DFT results

[unimolecular rate theory on ωB97M(2)//PBE0-D3(BJ)] gaseous CF2CCHCCF, 10 Pa in 100 Pa N2 (remark: the same calculation in ωB97M-V missed its lab check on main-group rates; faster routes may be missing): lg(k_upper / s⁻¹) at 100 °C, one-step unimolecular decomposition, sum over channels = -31.7, lg(k_upper / s⁻¹) at 200 °C, one-step unimolecular decomposition, sum over channels = -21.4, lg(k_upper / s⁻¹) at 300 °C, one-step unimolecular decomposition, sum over channels = -14.7, lg(k_upper / s⁻¹) at 400 °C, one-step unimolecular decomposition, sum over channels = -9.9, T(k_tot,upper = 0.01 s⁻¹) for one-step unimolecular decomposition = 675 °C
[r²SCAN-D4//ωB97X-D3(BJ)] gaseous Fe(chd)(CO)2⁺, doublet, cation of: dicarbonyl(1,3-cyclohexadiene)iron: electronic energy of the quartet relative to the doublet = 0.81 eV
[HSE06] interstitial H2 molecule in amorphous In-Ga-Zn oxide (In:Ga:Zn = 1:1:2), electron chemical potential at the CBM, H2 gas reservoir (remark: a learned potential made the glass; not checked against measurements): site-to-site standard deviation of the formation energy E_f of undissociated H2 beside voids (charge 0) = 0.15 eV
[HSE06 (relaxed in HSE06)] hydrogen interstitial (H_i) in a-In-Ga-Zn-O with In:Ga:Zn = 1:4:1, realization no. 7 of the 174-atom cell, electron chemical potential at the CBM, atomic reference ½H2 (remark: a learned potential made the glass; not checked against measurements; includes a lasting rearrangement of the glass): formation energy of a hydroxyl with two nearby trapped electrons at the most stable site in charge state -1 = 0.41 eV
[RPBE + Boltzmann transport with electron-phonon scattering] α-molybdenum disilicide (I4/mmm, tetragonal) (remark: the same calculation in r2SCAN missed its lab check on Hall coefficients for a constant mean free path): low-field Hall coefficient R0 for H ∥ a at T = 295 K = -3.37 ×10⁻¹⁰ m³/C, ordinary Hall resistivity per unit field ρH/B at 295 K for weak B along c (negative for electron-like conduction) = 54.9 ×10⁻¹⁰ m³/C, orientationally averaged weak-field ordinary Hall coefficient at 295 K = 16.0 ×10⁻¹⁰ m³/C, lattice-scattering-limited Hall mobility at 295 K based on averages over directions = 93 cm2/V·s
[PBEsol] ZnO in the B4 (wurtzite) structure, single-domain (0001) epitaxial film, 0% in-plane biaxial strain (remark: not checked against measurements): elastic stiffness C11 = 203 GPa, elastic stiffness C12 = 124 GPa, elastic stiffness C13 = 110 GPa, elastic stiffness C33 = 217 GPa, elastic stiffness C44 = 36 GPa
[r2SCAN] C solute at a symmetric Σ11 (332)/[1-10] tilt boundary in BCC Mo, interstitial site, solute coverage 1.07 atoms/nm²: minimum C–Mo separation = 2.07 Å, Q_Bader of solute C = -1.53 e, extra boundary-normal displacement of the grains compared with the clean boundary (positive = expansion) = 0.04 Å
[transition-state theory on PBEsol with r²SCAN+rVV10's prefactor] lone Ir adatom on an Au-doped Ir(111) surface (1/4 of top-layer sites substituted) (remark: not checked against measurements; the added element's arrangement is assumed): hopping rate per path in the easiest direction at 25 °C = 1.9e-12 s⁻¹, hopping rate per path in the easiest direction at 100 °C = 1.4e-07 s⁻¹, hopping rate per path in the easiest direction at 250 °C = 0.047 s⁻¹, hopping rate per path in the easiest direction at 400 °C = 55 s⁻¹
[PBEsol + Landauer transport] H at the Σ11 (113)[1-10] STGB in fcc Rh, interstitial site, solute coverage 8.35 atoms/nm² (remark: the same calculation in r2SCAN missed its lab check on pure metals' clean boundaries): solute contribution to the specific grain boundary resistance = 0.037 fΩ m², specific resistance (resistance × area) = 0.238 fΩ m², mean probability of electron backscattering at the interface = 35.9 %, conductance per area from the Landauer formula = 1.505 ×10¹⁵ S/m²
[scalar-relativistic MP2] free pair of neutral cadmium and iodine atoms, ΔE = E_pair − ΣE_atom, lowest electronic state identified (remark: not checked against measurements): E_int at R = 1 Å = 293.3 eV, E_int at R = 1.1 Å = 186.4 eV, E_int at R = 1.2 Å = 119.5 eV, E_int at R = 1.3 Å = 77.55 eV, E_int at R = 1.4 Å = 50.80 eV, E_int at R = 1.5 Å = 33.39 eV
[LDA] wurtzite AlN with Hf on 6.25% of the cation sites and compensating vacancies on 2.08% of the cation sites, (0001) film at 0% biaxial strain, one quasi-random Al44Hf3N48 cell, single domain (remark: not checked against measurements): piezoelectric tensor component e33 = 1.87 C m⁻², piezoelectric tensor component e31 = -0.63 C m⁻², piezoelectric tensor component e15 = -0.37 C m⁻², e31,eff of a substrate-clamped thin film = -1.32 C m⁻²
[transition-state theory on optB88-vdW//r²SCAN+rVV10] amorphous SiO2 film surface with an areal OH density of 4.1/nm², (cyclopentadienyl)indium adsorbed on a full inhibitor layer of (dimethylamino)trimethylsilane (bound by SiMe3(NMe2) + H* → SiC3H9* + C2H7N; 2.8 per nm²), less one molecule per cell,, 1.45 nm² surface unit cell, gas-phase pressure of 10 Pa (remark: not checked against measurements; one patch of a glass that a learned potential made; the slab has a lower form; with estimated vibrations): log10(equilibrium coverage) of the molecularly adsorbed species at 250 °C, as a fraction of sites and with reactions neglected = -5.7
[optB88-vdW//rev-vdW-DF2] NiSi2 (Fm-3m), (111) surface, outer planes as cut: Si/Si/Ni/Si at depths of 0.0/1.6/2.4/3.1 Å (remark: not checked against measurements): work function Φ = 5.2 eV [lab value: NiSi2 (Fm-3m): work function = 5.03 eV]
[PBEsol ΔSCF on r²SCAN+rVV10 geometries] hydroxylated α-Al2O3(0001), with 15.3 bridging OH per nm², surface O atom (bonded to H and 2 Al, and to Zr of the adsorbate; 0.1 Å above the adsorbate-free surface's top heavy atom) beside the adsorbed product of the step O-H* + O-ZrCl3* → (O)2ZrCl2* + HCl (earlier: ZrCl4 binds at O-H and loses Cl as HCl), coverage 0.73 per nm² (remark: its lab check passed, but had no case like this; the product may have lower forms): binding energy Eb of the oxygen 1s level with respect to the vacuum level of the surface without adsorbates (calibrated to one measured line) = 536.12 eV, XPS chemical shift of O 1s from the substrate component = 1.78 eV
[PBEsol ΔSCF on r²SCAN geometries] monoclinic HfO2(001) between Ti3AlC(001) electrodes, Al atom (bonded to 7 Ti at 2.80 to 3.05 Å and 1 Hf at 3.36 Å; in the electrode's outer plane) in a stack (remark: atoms' shifts narrowly missed their lab check; one small model of the interface; the stack's own moments are left out): Al 2p CEBE (zero at EF, scale calibrated to one measured line) = 72.58 eV
[r²SCAN+rVV10] SiH4 adsorbed on Si(111), with one Cl on each top Si atom, coverage 0.87 per nm², intact: adsorbate charge state from Bader charge analysis (net charge, electron gain negative) = 0.01 e, VL shift upon adsorption = 0.00 eV